Mg2Cd3S5 (R-3m), -2% biaxial strain in the (10-10) plane | r2SCAN (remark: without LO-TO splitting) | top zone-centre optical mode: 373 cm⁻¹
Ga2SbB2P5 (Cm), on the lattice of Ga2AlB2P5 | r2SCAN (remark: without LO-TO splitting) | top zone-centre optical mode: 722 cm⁻¹
VInSbF6 (P3), +2% biaxial strain in the (0001) plane, other dimensions held | rVV10 (remark: without LO-TO splitting) | top zone-centre optical mode: 391 cm⁻¹
C2Ta2Ti (No. 71), keeping the HfTa2C2 lattice | PET-OMAD-S (machine-learned potential) (remark: without LO-TO splitting) | top zone-centre optical mode: 637 cm⁻¹
AuMgPdY (No. 216) | PBEsol (remark: without LO-TO splitting) | top zone-centre optical mode: 226 cm⁻¹
C5Nb2TiW2 (No. 156) | PET-OMat-S (machine-learned potential) (remark: without LO-TO splitting) | top zone-centre optical mode: 709 cm⁻¹
BaFMgP (No. 129) | PBEsol (remark: without LO-TO splitting) | top zone-centre optical mode: 368 cm⁻¹
Hf2N6Ti3Zr (No. 164) | PBEsol (remark: without LO-TO splitting) | top zone-centre optical mode: 568 cm⁻¹
AlNi5 (No. 65), -4.5% uniaxial deformation along [001] | HSE06 (remark: doubtful; without LO-TO splitting) | top zone-centre optical mode: 371 cm⁻¹
FNa3Te (No. 221), biaxial ε∥ = -0.8%, (001) plane | PBEsol (remark: without LO-TO splitting) | top zone-centre optical mode: 263 cm⁻¹
BaCu2Bi2 (P4/nmm) | HISS (remark: without LO-TO splitting) | top zone-centre optical mode: 154 cm⁻¹
PNSe (P32) | r2SCAN+D4 (remark: without LO-TO splitting) | top zone-centre optical mode: 1185 cm⁻¹